First-principles data

With r2SCAN+rVV10, we obtain for fluorinated MgO(111), with 13.1 bridging F per nm², after adsorbing 2.2 HF per nm² (0.92 nm² cell) a number of broken back bonds per cell of 0.
Calculations on RuAl (CsCl structure) Σ3 (111)[1-10] STGB containing Ag substituted for Al (1.62 solutes per nm² of boundary) with r²SCAN (remark: not checked against measurements) yield an energy of segregation from the same kind of site in bulk RuAl to the most stable site (negative if bound) of -1.33 eV.
Calculations on a surface O atom (bonded to 2 Hf, and to Hf of the adsorbate; 0.6 Å below the adsorbate-free surface's top heavy atom; one of 2 alike) beside the adsorbed product of the step O-Hf(C5H5)(NMe2)2* + H2O → O-Hf(C5H5)(NMe2)(OH)* + HNMe2 (earlier: HfCp(NMe2)3 binds at O-H and loses NMe2 as HNMe2) on monoclinic HfO2(001) hydroxylated to 7.6 bridged OH groups/nm² (0.95 nm⁻² coverage) with HSE06 ΔSCF on r2SCAN+rVV10 geometries (remark: its lab check passed, but had no case like this; the product may have lower forms) yield an O 1s binding energy (referenced to the vacuum level of the adsorbate-free surface, calibrated to one measured line) of 535.02 eV and an O 1s CLS relative to the substrate component of -0.30 eV.
Calculations on wurtzite-structure GaN containing 16.7 at.% strontium and 16.7 at.% tin relative to total cations (relaxed lattice parameters and positions (zero stress), one Ga32Sr8Sn8N48 SQS, no configurational averaging) with LDA (remark: not checked against measurements; the gap is narrow, which makes responses unsure) yield a static dielectric constant in the c-plane, strain-clamped of 12.53 and a static dielectric constant parallel to c at constant strain, ε∥^S of 14.58.